compound	symmetry	case	method	result
LaTaO4	Cmc21	-3.6% biaxial strain in the (010) plane	DFT (r2SCAN)	longest distance from O to its first shell of neighbours 2.086 Å; strain normal to the (010) plane 4.179 %
BaNb2O6 (barium metaniobate)	C2/m	uniaxial [001] strain of -2.4%	hybrid DFT (HSE06)	longest distance from O to its first shell of neighbours 2.178 Å; mean transverse strain 0.429 %
CaO2 (calcium peroxide)	C2/c	uniaxial [010] strain of +3%	DFT (r2SCAN)	longest distance from O to its first shell of neighbours 1.490 Å; mean transverse strain -0.833 %
SrO2	Cmcm	-1% uniaxial strain along [100]	DFT (r2SCAN)	longest distance from O to its first shell of neighbours 1.497 Å; mean transverse strain 0.369 %
orthorhombic tridymite (silica)	C222_1	-	hybrid DFT (HSE06)	longest distance from O to its first shell of neighbours 1.610 Å
CaNb2O6	C2/m	+0.5% biaxial strain in the (001) plane	DFT (r2SCAN)	longest distance from O to its first shell of neighbours 2.231 Å; strain normal to the (001) plane -0.491 %
two-layer pseudowollastonite (calcium metasilicate)	-	biaxially strained by -1% in the (001) plane	DFT (r2SCAN)	longest distance from O to its first shell of neighbours 1.662 Å; strain normal to the (001) plane 0.849 %
fergusonite lutetium tantalate	C2/c	biaxially strained by -2.4% in the (001) plane	DFT (r2SCAN)	longest distance from O to its first shell of neighbours 1.962 Å; strain normal to the (001) plane 2.197 %
monoclinic hafnia	P2_1/c	uniaxial [100] strain of -2.4%	DFT (r2SCAN)	longest distance from O to its first shell of neighbours 2.230 Å; mean transverse strain 0.559 %
CuSrO2	Cmcm	biaxially strained by -1% in the (010) plane	DFT (r2SCAN)	longest distance from O to its first shell of neighbours 1.948 Å; strain normal to the (010) plane 0.658 %
RbO2Cl	Cmcm	-	DFT (r2SCAN)	longest distance from O to its first shell of neighbours 1.573 Å
monoclinic gallium(III) oxide	-	biaxially strained by +1.2% in the (100) plane	DFT (r2SCAN)	longest distance from O to its first shell of neighbours 2.098 Å; strain normal to the (100) plane -1.431 %
α-strontium metasilicate	-	biaxially strained by +0.8% in the (100) plane	hybrid DFT (HSE06)	longest distance from O to its first shell of neighbours 1.671 Å; strain normal to the (100) plane -0.605 %
Zr2P2O	C2/m	biaxially strained by -3% in the (100) plane	DFT (r2SCAN)	longest distance from O to its first shell of neighbours 2.131 Å; strain normal to the (100) plane 1.990 %
GeSe2O6	P2_1/c	biaxially strained by +1% in the (100) plane	DFT (r2SCAN)	longest distance from O to its first shell of neighbours 1.895 Å; strain normal to the (100) plane -0.413 %
bronze-phase titanium dioxide	-	uniaxial [010] strain of +1%	DFT (r2SCAN)	longest distance from O to its first shell of neighbours 2.126 Å; mean transverse strain -0.293 %
RuO4 (ruthenium tetroxide)	C2/c	at p = 1.5 GPa	HSE06+D3	longest distance from O to its first shell of neighbours 1.669 Å; change in volume -10.20 %
sinoite (disilicon dinitride oxide)	-	-	DFT (r2SCAN)	longest distance from O to its first shell of neighbours 1.625 Å
PbTiO3 (PTO)	P2_1/m	biaxially strained by -1.5% in the (100) plane	DFT (r2SCAN)	longest distance from O to its first shell of neighbours 2.000 Å; strain normal to the (100) plane 1.295 %
Y2InCu3O6	C2/m	at 12 GPa	DFT (r2SCAN)	longest distance from O to its first shell of neighbours 1.781 Å; change in volume -7.847 %
AgAlO2 (silver aluminate)	Pna2_1	uniaxial [001] strain of +3%	DFT (r2SCAN)	longest distance from O to its first shell of neighbours 1.768 Å; mean transverse strain -1.130 %
ZrGeO4 (zirconium germanate)	Cmmm	-	DFT (r2SCAN)	longest distance from O to its first shell of neighbours 2.119 Å
BiO2 (bismuth dioxide)	C2/c	uniaxial [001] strain of +1%	DFT (r2SCAN)	longest distance from O to its first shell of neighbours 2.321 Å; mean transverse strain -0.141 %
CsO (cesium peroxide)	Cmce	-	DFT (r2SCAN)	longest distance from O to its first shell of neighbours 1.494 Å
Ag2RbKO4	Amm2	at p = 10 GPa	DFT (r2SCAN)	longest distance from O to its first shell of neighbours 1.990 Å; change in volume -25.46 %
Bi4MgO8	P-1	-	hybrid DFT (HSE06)	longest distance from O to its first shell of neighbours 2.379 Å
B-type scandia	-	uniaxial [001] strain of +0.75%	DFT (r2SCAN)	longest distance from O to its first shell of neighbours 2.535 Å; mean transverse strain -0.197 %
alpha-zinc pyrovanadate	-	biaxially strained by +1% in the (001) plane	DFT (r2SCAN)	longest distance from O to its first shell of neighbours 1.773 Å; strain normal to the (001) plane -0.836 %
TeO2	Fdd2	at 5 GPa	hybrid DFT (HSE06)	longest distance from O to its first shell of neighbours 2.094 Å; change in volume -11.46 %
CaZrHf2O7	C2	+1% biaxial strain in the (001) plane	hybrid DFT (HSE06)	longest distance from O to its first shell of neighbours 2.360 Å; strain normal to the (001) plane -0.975 %
Pt2PbSrBa2O6	Cm	biaxially strained by +0.8% in the (010) plane	hybrid DFT (HSE06)	longest distance from O to its first shell of neighbours 2.069 Å; strain normal to the (010) plane -0.341 %
weberite strontium pyroantimonate	-	biaxially strained by -0.8% in the (001) plane	DFT (r2SCAN)	longest distance from O to its first shell of neighbours 2.019 Å; strain normal to the (001) plane 0.521 %